HSE06 predicts that luzonite Ga3AlAs4 (space group P-43m) (remark: doubtful: it includes the strain energy of another functional's geometry) has an energy of mixing from AlAs and GaAs in the F-43m structure of 2.026 meV/atom.

MACE-MPA-0 (machine-learned potential) predicts that Al3GaAs4 (space group P-43m) has an energy of mixing from AlAs and GaAs in the F-43m structure of -1.957 meV/atom.